ordered ScMg0.5Zn0.5Rh2 [R-3m, no. 166] / r2SCAN meta-GGA / reflectance (450 nm) 46 % / reflectance (550 nm) 48 % / reflectance (633 nm) 56 % / reflectance (650 nm) 58 %